First-principles data

RhNi2Zn3 [P4/mmm], Au substituting for Ni, 1 in 8 by PBEsol → energy of substitution 0.23 eV
Cd3 Mg1 S3 Se2 Zn1 [Cm, monoclinic] by sX-LDA → computed bandgap energy 1.88 eV
Gd1 In1 Pd1 [P31m, trigonal], neutral Pd monovacancy (9-fold site), supercell size: 27 atoms by PBEsol → density of electronic states g(E) within roughly 0.4 eV on either side of the Fermi level 0.884 states/eV per atom, spin polarisation in the vicinity of the Fermi level -24.97 %, total spin moment per cell 64.84 Bohr magnetons, maximum site-projected spin moment 7.029 Bohr magnetons
FeCo3Pt2Ni6 [Immm] by r2SCAN → magnetization M 1.17 μB/atom
Ge1 Ir4 La2 Sn3 [P-4m2, tetragonal], neutral Sn monovacancy (4-fold site), 30-atom host supercell, chemical potentials taken from the elemental phases by PBEsol → defect formation enthalpy ΔHf 0.63 eV
Ag1 Er1 O8 W2 [C2/m, monoclinic] by HSE06 (remark: doubtful) → computed max. energy gap near EF 4.416 eV
S3 Te1 Zn4 [Cm, monoclinic], neutral interstitial O, supercell size: 32 atoms by r2SCAN → computed max. energy gap near EF 1.359 eV, computed HOMO-LUMO gap 1.359 eV
Co5 Fe4 [I4/mmm, tetragonal] by PET-OMat-S (machine-learned potential) → bulk modulus K 174 GPa